Computed values

According to DFT (PBE), potassium tetraselenoantimonate (R3c, rhombohedral) has a formation energy of -0.86 eV per atom. According to SCAN, ordered PbGe₀.₅Sn₀.₅ (P4̄m2, tetragonal) has a formation energy of 0.15 eV per atom.